compound; case; method; remark; mixing enthalpy ΔH_mix with respect to TaS2 and TaSe2 in the same 2D structure [meV per atom]
ordered TaSe1.5S0.5; atomically thin sheet; PBE; doubtful: it includes the strain energy of another functional's geometry; -4.345